palladium adatom on a free-standing trigonal-prismatic (2H) WSe2 monolayer; dielectric-dependent range-separated hybrid r²SCAN; stable charge state at midgap Fermi level 0.00 e; only stable charge state 0.00 e
the reaction SiCl2CH2CHCH2* → CH2CHCH2* + SiCl2* on Si-terminated MnP-type RhSi(011) (axes b < a < c); RPBE//rev-vdW-DF2 (remark: not checked against measurements); energy of reaction with all species adsorbed separately -0.40 eV
SiF3I adsorbed on Ni-terminated δ-Ni2Si(100) (axes b < a < c); detailed balance with unit sticking on optB88-vdW//rev-vdW-DF2 (remark: the same calculation in rev-vdW-DF2 missed its lab check on binding energies); common logarithm of the desorption rate coefficient k_des in s⁻¹ at 200 °C 8.0; common logarithm of the desorption rate coefficient k_des in s⁻¹ at 300 °C 9.3; common logarithm of the desorption rate coefficient k_des in s⁻¹ at 400 °C 10.3
Si2 adsorbed on the Ni/Si termination of NiSi(111); rev-vdW-DF2 (remark: an adsorbate's atoms are at most weakly bonded to each other); d_min(Si_ads-Si_surf) 2.38 angstrom; shortest Si–Ni bond length between adsorbate and surface 2.50 angstrom; Si–Si bond distance in the adsorbate 2.88 angstrom
hexagonal GaN, As–H defect pair (As_N–H_i), most stable configuration of each charge state; HSE06 hybrid DFT (remark: not checked against measurements); lowest eigenvalue of the elastic dipole tensor in charge state +1, with the Fermi level at the VBM (positive for lattice expansion) 20.6 eV; second-largest principal value of the elastic dipole tensor Pij at q = +1 with the Fermi level at the valence band edge (positive sign for expansion) 29.0 eV; largest elastic dipole eigenvalue at charge +1, Fermi energy at the valence-band maximum (positive if the lattice expands) 34.0 eV
TaFCl → TaF + Cl (gas phase); PBE0-D3(BJ)//ωB97X-D3(BJ) (remark: not checked against measurements; a ground state's spin is unsure); bond dissociation energy (BDE) at 0 K 5.17 eV
the gas-phase dissociative ionization e⁻ + AlMe2(PH3) → AlMe2⁺ + PH3 + 2 e⁻; PBE0-D3(BJ)//ωB97X-D3(BJ) (remark: not checked against measurements); thermochemical threshold Eth(0 K) 6.70 eV
RuAl(110) slab, initially bare, with F surface coverage of 1.0 atoms per square nanometre, reaction 1/2 F2(g) → F(surface), simulation cell with a 1.00 nm² cross-section parallel to the surface; r²SCAN+rVV10 (remark: this method missed its lab check; r2SCAN+rVV10's magnetism here may be an artefact); mean reaction energy between zero coverage and this coverage -3.77 eV